Calculated properties

Calculations on Ga3Pt4Y2Ge (P-4m2) with DFT (r2SCAN) yield a real part of the relative permittivity at 633 nm of -3.5 and an imaginary permittivity ε″ at 633 nm of 17.